Computed values

## rutile TiO<sub>2</sub>, Os<sub>Ti</sub> center, charge +1, spin 3/2, about D2h symmetry, nucleus: Ti with 6 O at 1.93 to 2.00 Å, 3.59 Å from the atom with the most spin, mean of 4 alike
hybrid DFT (HSE06) results
remark: hardly checked against measurements for such a metal
⁴⁷Ti hyperfine matrix eigenvalue with the smallest absolute value: -0.67 MHz
principal titanium-47 hyperfine parameter of intermediate magnitude: -0.76 MHz
⁴⁷Ti hyperfine matrix eigenvalue with the largest absolute value: -1.31 MHz
core-polarization contribution to the ⁴⁷Ti isotropic hyperfine coupling: 0.21 MHz

## RhAl (Pm-3m), vacancy-mediated chromium diffusion, Al-site substitutional–vacancy pair, vacancy also on the Al site
PBEsol on r2SCAN geometries results
remark: the same calculation in r2SCAN missed its lab check
E<sub>a</sub> for diffusion at constant c<sub>v</sub>: 3.04 eV

## TiSi<sub>2</sub>O<sub>6</sub> (amorphous), one Ne atom, energetically preferred site in one glass model, centered 2.75 Å from the nearest atom of the unperturbed network, closest approach Ne–O at 2.86 Å
PBE0-D3(BJ) on r2SCAN+rVV10 geometries results
remark: not checked against measurements; a learned potential made the glass; bonds of the glass change; counted from a lower form of the glass
energy of solution from the gas phase (negative if energetically favourable): -0.05 eV

## ScF3(100) at its fivefold site, reaction Sc* + 3 F* + 2 N2H4(g) → Sc vacancy + ScF3(N2H4)2(g) at a top Sc atom (originally bonded to 5 F), 1.62 nm² cell
rev-vdW-DF2//r2SCAN+rVV10 results
remark: not checked against measurements; includes a rearrangement of the surface; the vacancy's form may be peculiar to r2SCAN+rVV10
overall reaction energy per atom removed: 2.54 eV

## GaN(10-10), with one NH2 on each top Ga and one H on each top N, band of the Ga-N stretch of NH2 bonded to Ga (2 modes per cell) at the reacting site before the step N-H* + SiMe3(NMe2) → N-SiMe3* + HNMe2, 1.0 nm² cell
DFT (PBEsol) results
remark: not checked against measurements
infrared intensity per cell for polarization perpendicular to the surface: 28 km/mol

## electron-impact appearance of WCl<sub>5</sub>⁺ from gaseous WCl<sub>5</sub>(py), with neutral py and 2 e⁻ as co-products, py: pyridine
PBE0-D3(BJ)//ωB97X-D3(BJ) results
remark: not checked against measurements
thermodynamic threshold energy at 0 K: 9.85 eV

## InGaZnO<sub>4</sub>:Sb (R3m) at a doping concentration of 7.7×10²⁰ cm⁻³ (6.25% of Ga replaced), Ga–Zn layer-segregated crystal, periodically repeated neutral dopant, fixed undoped r2SCAN cell, 3m-symmetric site, no spin–orbit coupling
LAK on r2SCAN geometries results
remark: not checked against measurements; another form is close in energy, and other methods may prefer it
doped-to-undoped conduction band velocity ratio at the filling level for one electron per dopant, corrected for supercell band folding: 0.90
spectral weight of the unfolded conduction band at the hypothetical E<sub>F</sub> for n = N<sub>dopant</sub>: 77 %
projection of the conduction band onto Sb atoms at the Fermi energy for one electron per dopant atom: 4.0 %
replaced-atom character of the undoped conduction band at the energy corresponding to a filling of one electron per dopant: 1.0 %

## antipolar orthorhombic (Pbca) Hf0.5Zr0.5O2 with Ca on 6.25% of the cation sites and compensating vacancies on 3.12% of the O sites, clamped to the polar phase's (001) plane at 0% biaxial strain, in its own lowest orientation, one quasi-random Hf15Zr15Ca2O62 cell
DFT (r2SCAN) results
remark: not checked against measurements
energy above the polar Pca2_1 film: -13.4 meV per formula unit

## corundum (Al<sub>2</sub>O<sub>3</sub>), C<sub>O</sub>–C<sub>O</sub>, most stable geometry for each charge state
DD-r2SCAN results
remark: not checked against measurements
Ω<sub>rel</sub> at q = 0: 8.8 Å³

## BCl<sub>2</sub>(hfac)(g) → BCl<sub>2</sub>(g) + hfac(g), hfac: hexafluoroacetylacetonato
B2GP-PLYP-D3(BJ)//ωB97X-D3(BJ) results
remark: not checked against measurements
BDE at 0 K: 5.58 eV

## amorphous mixed oxide of indium, gallium and zinc in the atomic proportions 1:1:4, Zn atom (bonded to 4 O; 2.46 Å from the defect) at an O vacancy holding one H (charge -1; as H on metal; the missing O was bonded to 1 Ga and 2 Zn; nearest metals Zn at 1.4 Å, Ga at 1.8 Å, Zn at 2.0 Å, Zn at 3.4 Å and In at 3.6 Å)
DFT (r2SCAN) results
remark: not checked against measurements; a learned potential made the glass; it may ionize in a larger cell; metals trap two of the electrons, and in HSE06 such forms are almost never as stable as charge +1; without the cell's charged background, about 0.2 eV higher per unit of positive charge; with the core hole its sign may differ
initial-state Zn 1s core-level shift (CLS) from the mean Zn binding energy in the defect-free film: -0.46 eV
ΔE<sub>B</sub>(Zn 1s, initial state) with respect to the same site in the defect-free cell: -0.06 eV

## single W adatom at a close-packed step of Pt(100)
r2SCAN+rVV10 results
remark: the adatom is metastable, as it's lower once it enters or rearranges the surface
distance to the closest Pt atom at the foot of the step: 2.45 angstrom
q<sub>Bader</sub> at the step foot: 1.26 e
absolute Hirshfeld spin moment at the foot of the step: 0.64 μB

## 3C-SiC (F-43m), Rh on Si's site, 3C polytype, charge 0, spin 1/2, about C3v symmetry, nucleus: Rh with 4 C at 1.99 to 2.03 Å, part of the defect and with the most spin
hybrid DFT (HSE06) results
remark: transition-metal guests' couplings missed their lab check; the orbital term is left out, and may be large
smallest-magnitude principal value of the ¹⁰³Rh hyperfine tensor: -25.8 MHz
middle-magnitude eigenvalue of the ¹⁰³Rh hyperfine tensor A: 40.0 MHz
¹⁰³Rh principal hyperfine coupling of largest magnitude: 40.0 MHz
A<sub>iso</sub> core-polarization term for ¹⁰³Rh: 5.99 MHz

## monoclinic ZrO<sub>2</sub> (P2<sub>1</sub>/c), As<sub>O</sub> center, O sublattice position coordinated by 3 Zr atoms, mean separation 2.09 Å, total spin magnetization 1 μB (charge state +6), 0 μB (charge state +5), metastable state of the +6 defect
HISS results
remark: it has rearranged away from the named sites; one charge is never the lowest (negative U); an unsure charge correction; such values missed their lab check
relaxation energy in charge state +6, from the equilibrium geometry of charge state +5: 1.24 eV
mean number of phonons emitted (Huang–Rhys factor) on relaxing in charge state +6 from the charge +5 geometry: 28
effective phonon energy at charge +6, +6/+5 configuration coordinate: 39 meV
relaxation energy in charge state +5, from the equilibrium geometry of charge state +6: 1.47 eV
mean number of phonons emitted (Huang–Rhys factor) on relaxing in charge state +5 from the charge +6 geometry: 33
effective phonon energy at charge +5, +6/+5 configuration coordinate: 40 meV

## NH<sub>3</sub>(ads) → NH<sub>2</sub>(ads) + H(ads) on acetylacetonate-covered Rh(211) (1.7 ligands/nm²), 1.78 nm² cell, acac: acetylacetonate
rev-vdW-DF2 results
remark: this method missed its lab check on clean surfaces' barriers; the clean surface's cell may differ in width
transition-state energy relative to that on the clean surface, both referenced to the gas phase: 0.09 eV

## TaSi<sub>2</sub> (P6<sub>2</sub>22), vacancy-mediated palladium diffusion, Si-site substitutional–vacancy pair, vacancy also on the Si site
PBEsol on r2SCAN geometries results
remark: not checked against measurements; activation energies built on it missed their lab check
migration energy along [001]: 0.72 eV
upper bound on the 3D migration barrier: 1.14 eV
peak energy of the highest impurity–vacancy exchange step, measured from the most strongly bound impurity–vacancy pair: 0.69 eV

## neutral Si–O bond hydrolysis in Si(OSiH<sub>3</sub>)F<sub>2</sub>–OSiH<sub>3</sub> (SiO<sub>2</sub> cluster model) in water, neat H₂O, associative path, 2 added explicit H₂O
PBE0-D3(BJ)/SMD//B3LYP-D4 results
remark: this method missed its lab check; the change with temperature is unreliable
per-bond log10 TST rate (rate in s⁻¹) in water alone at T = 80 °C: 2.6
per-bond log10 TST rate (rate in s⁻¹) in water alone at T = 160 °C: 2.6

## the aqueous oxidation of the Si-P bond of Si(OH)3-PH2 (a cluster model of phosphorus-doped silicon) by peracetic acid, 3 further explicit waters, etchant at 1 mol/L, multistep oxidation
LC-ωPBE-D3(BJ)/SMD//B3LYP-D4 results
remark: this method missed its lab check; B3LYP-D4 and ωB97M-V disagree, so the saddle may be misplaced
Δ‡G at 25 °C (greatest increase from the reactants or any preceding local minimum): 105.9 kJ/mol
decadic logarithm of the Eyring–Polanyi rate per bond in s⁻¹ at 25 °C with etchant at 1 mol dm⁻³: -5.8

## shorted metal-ferroelectric-metal structure of Pca2_1 Hf<sub>0.5</sub>Zr<sub>0.5</sub>O<sub>2</sub>(001) with O-terminated RuO<sub>2</sub>(100) as top and bottom electrodes, 8 cation planes thick, ordered alloy, rutile RuO2 strained to fit the film, abrupt single-domain model, polarization counted from cubic fluorite, with 1/2 O removed and 1/2 F added for each outermost cation at its top interface, polarized toward the top interface
PBEsol on r2SCAN+rVV10 geometries results
remark: not checked against measurements; an electrode reconstructed; sensitive to spin in the reference capacitor; the reference film became distorted at an interface
top-interface CBO shift from the stoichiometric-interface value: 0.08 eV

## missing oxygen atom near the interface of o-HfO<sub>2</sub>(100) on a-SiO<sub>2</sub>, 5.0 Å into the amorphous SiO2 from interface 1, total charge 0, reaction: Si-Si + H2 → Si-H + H-Si
r2SCAN + harmonic transition-state theory results
remark: one path at one site in one model; may include a change elsewhere in the stack; only H's modes are counted; no tunnelling; not checked against measurements
H/D KIE for the forward step at 125 °C: 1.6
H/D KIE for the forward step at 400 °C: 1.8
deuterium kinetic isotope effect (k<sub>H</sub>/k<sub>D</sub>) for the backward reaction at 125 °C: 2.6
deuterium kinetic isotope effect (k<sub>H</sub>/k<sub>D</sub>) for the backward reaction at 400 °C: 1.9

## β-Si3N4(0001) with 6.0 OH and 6.0 NH per nm², surface O atom (bonded to H and Si, and to Ga of the adsorbate; donating an H bond to N; level with the adsorbate-free surface's top heavy atom) beside intact adsorbed GaEt3, coverage 0.67 per nm²
r2SCAN on r2SCAN+rVV10 geometries results
remark: the surface is metastable, as it has a lower form
ground-state partial charge on O from Bader analysis: -1.50 e
q<sub>Bader</sub>(O) with the core hole (hole charge included): -0.92 e

## bcc Fe, Pd<sub>Fe</sub> center
RPBE results
remark: this method missed its lab check
principal value of the isotropic elastic dipole tensor, P (positive = expansive): 10.1 eV

## 6-layer WS<sub>2</sub> with the layer registry AbA/BcB/CaC/BcB/AbA/BcB, stacking listed bottom to top, anions in uppercase
optB86b-vdW results
remark: not checked against measurements
separation of the closest atomic planes of layers 1 and 2 (numbered bottom to top): 3.067 angstrom
separation of the closest atomic planes of layers 2 and 3 (numbered bottom to top): 3.065 angstrom
separation of the closest atomic planes of layers 3 and 4 (numbered bottom to top): 3.065 angstrom
separation of the closest atomic planes of layers 4 and 5 (numbered bottom to top): 3.066 angstrom
separation of the closest atomic planes of layers 5 and 6 (numbered bottom to top): 3.068 angstrom

## Al<sub>7</sub>BN<sub>8</sub> (Cm), Si<sub>N</sub> center, ordered alloy, lattice site 2a, coordination shell B ×1, Al ×3 at avg. 1.83 Å
r2SCAN with HSE06 band edges results
remark: the host's gap may be too narrow; this method missed its lab check
trap level E<sub>t</sub> − E<sub>v</sub> (0/-): 3.25 eV
trap depth E<sub>c</sub> − E<sub>t</sub> (0/-): 1.84 eV

## cubic InP (F-43m), Si<sub>In</sub>–N<sub>P</sub>, charge +1, C3v symmetry, local vibrational mode: the 3rd highest of 6
DFT (r2SCAN) results
remark: may lie within the host's longitudinal optical band
mode kinetic energy fraction on the defect Si: 0.29
largest single-atom fractional contribution to the mode kinetic energy among the 3 P neighbors 2.37 Å away from the Si of the defect: 0.17
kinetic energy fraction of the mode localized on the 2nd largest contributor of the 3 P neighbors at 2.37 Å from the defect Si: 0.15
fraction of the mode's kinetic energy on a P atom 2.37 Å from the defect's Si atom (3rd largest fraction among 3 such atoms): 0.14
mode kinetic energy fraction on the defect N: 0.13
angle of the mode eigenvector to a ⟨111⟩ axis at the defect's silicon atom: 1 deg

## w-AlN, V<sub>Al</sub>–S<sub>N</sub>, charge -1, spin 1/2, about C1 symmetry, nucleus: N with 4 Al at 1.88 to 1.90 Å, 2.89 Å from the atom with the most spin, the lower in isotropic coupling's size of 2 such
PBEsol on HSE06 geometries results
a<sub>iso</sub>(¹⁴N): 2.64 MHz
¹⁴N dipolar HFCC A<sub>dip</sub> (A∥ = A<sub>iso</sub> + 2A_dip): 2.15 MHz
¹⁴N nuclear quadrupole coupling constant: -0.04 MHz
Voronoi atomic spin population ρ: 0.039 electrons

## rhombohedral perovskite LaAlO<sub>3</sub>, Ca<sub>Al</sub> center
hybrid DFT (HSE06) results
shortest Ca–O separation, defect charge +1: 2.11 angstrom
Ca off-site displacement, q = +1: 0.08 angstrom
shortest Ca–O separation, defect charge 0: 2.11 angstrom
Ca off-site displacement, q = 0: 0.06 angstrom
shortest Ca–O separation, defect charge -1: 2.12 angstrom
Ca off-site displacement, q = -1: 0.00 angstrom

## HfO<sub>2</sub> (Pca2<sub>1</sub>), H<sub>i</sub>–La<sub>Hf</sub>, charge +1, spin 1/2, about C1 symmetry, nucleus: H with 1 O at 0.97 Å, 2 Hf at 2.40 to 2.43 Å and 1 La at 2.87 Å, part of the defect, 3.94 Å from the atom with the most spin
hybrid DFT (HSE06) results
remark: a lower, rearranged state exists; the electron may be partly the host's own
eigenvalue of A(¹H) closest to zero: -0.86 MHz
middle principal ¹H HFC value by magnitude: -1.35 MHz
largest-magnitude eigenvalue of A(¹H): 1.53 MHz

## reaction Al(CH<sub>3</sub>)<sub>2</sub>* + NiCl<sub>2</sub>* → Al(CH<sub>3</sub>)<sub>2</sub>Cl* + NiCl* on the Al-terminated NiAl(100) surface
harmonic transition-state theory on RPBE//rev-vdW-DF2 results
remark: close to its periodic image, so may depend on the cell's size; further bonds break past the saddle
log10 of the forward rate constant in s⁻¹ at 200 °C, per site at unit coverages: 6.6
log10 of the forward rate constant in s⁻¹ at 300 °C, per site at unit coverages: 7.7
log10 of the forward rate constant in s⁻¹ at 400 °C, per site at unit coverages: 8.4
base-10 logarithm of the per-site reverse rate constant in s⁻¹ at 300 °C and unit coverages: 8.4

## amorphous InZnO_x (In/Zn = 1/5), Zn atom (bonded to 4 O; 3.22 Å from the defect) at an O vacancy with one H 2.6 Å away (charge +1; as H on metal; the missing O was bonded to 1 In and 3 Zn; the metals nearest to the vacant site are Zn at 2.4 Å, Zn at 2.6 Å, Zn at 2.7 Å, In at 2.9 Å and Zn at 3.1 Å)
DFT (r2SCAN) results
remark: such values missed their lab check; a learned potential made the glass; includes a lasting rearrangement of the glass
C_Q(⁶⁷Zn): -11.5 MHz
η (EFG): 0.51

## Hf at the Mo(001)/TiN(001) coincidence interface, most open Mo site substituted (one solute per 0.79 nm²), 8:9 commensurate cells, misorientation 45°, TiN strains -0.7% and -0.7%
DFT (r2SCAN) results
remark: not checked against measurements; an idealized interface, with no sites tried inside the TiN
energy of the segregated solute minus that of the solute on a substitutional site in bulk Mo: -1.22 eV

## amorphous GaZnO_x (Ga/Zn = 5/1), Zn atom (bonded to 4 O and 1 H; to 5 O without the defect; 2.11 Å from the defect) at an O vacancy holding one H (charge +1; as H on metal; the missing O was bonded to 2 Ga and 1 Zn; nearest metals Ga at 1.6 Å, Zn at 2.3 Å, Ga at 2.8 Å, Ga at 2.8 Å and Ga at 3.2 Å)
DFT (r2SCAN) results
remark: such values missed their lab check; a learned potential made the glass
C_Q(⁶⁷Zn): -16.1 MHz
η (EFG): 0.86